Simulation summary

We ran SevenNet-l3i5 (machine-learned potential) on a neutral vacancy on the O sublattice in LaY2InO in P4/mmm (30-atom cell, chemical potentials of the pure elements) and found that its ΔEf is 5.8 eV.
We ran N12 on neutral C at an interstitial site in V5P3 in P63/mcm (32-atom supercell, P-rich conditions) (remark: doubtful: it includes the strain energy of another functional's geometry) and found that its ΔEf is -1.2 eV.
When a neutral vacancy on the Zr sublattice in ZrTaSi in P4/nmm (24-atom cell, chemical potentials of the pure elements) is calculated with r2SCAN+rVV10+SOC, the ΔEf is 5.1 eV.
We ran optB88-vdW on neutral C at an interstitial site in Ca2HfPt4Ga3 in P-4m2 (30-atom cell, chemical potentials of the pure elements) (remark: doubtful: it includes the strain energy of another functional's geometry) and found that its ΔEf is 1.3 eV.